Calculated properties

CdMgC3 [P2/c], 2 + 2 superlattice by r2SCAN -> mean separation ⟨d⟩ between magnesium and its 6 closest neighbors 2.449 angstrom, mean separation ⟨d⟩ between cadmium and its 6 closest neighbors 2.520 angstrom